Bis(tert-butylimido)bis(dimethylamido)molybdenum adsorbed on a full inhibitor layer of bis(dimethylamino)dimethylsilane (bound by SiMe2(NMe2)2 + H* → SiC4H12N* + C2H7N; 2.1 per nm²), less one molecule per cell, on a-SiO₂ with an OH site density of 4.1 sites/nm² (in-plane cell area 1.45 nm²) was studied in HSE06-D3(BJ)//r2SCAN+rVV10 (remark: not checked against measurements; one patch of a glass that a learned potential made; the reference layer relaxed to a lower form; the slab has a lower form), where its molecular ΔE_ads (negative for binding) equals -1.00 eV.

Within rev-vdW-DF2//r2SCAN+rVV10, tetrakis(dimethylamido)hafnium adsorbed on a full inhibitor layer of hexamethyldisilazane (bound by SiMe3(NHSiMe3) → Si2C6H18N* + ½ H2; 1.9 per nm²) on clean Ru(0001) (in-plane cell area 1.57 nm²) (remark: not checked against measurements) is found to have a molecular ΔE_ads (negative for binding) of -0.53 eV.

Within rev-vdW-DF2//r2SCAN+rVV10, tricarbonyl(cycloheptatriene)molybdenum adsorbed on a full inhibitor layer of butanal (bound by butanal → C4H8O*; 0.9 per nm²) on amorphous Si3N4 with 4.3 NH2 and 4.3 NH per nm² (1.16 nm² cell) (remark: not checked against measurements; one patch of a glass that a learned potential made; the slab has a lower form) is found to have a molecular ΔE_ads (negative for binding) of -0.82 eV.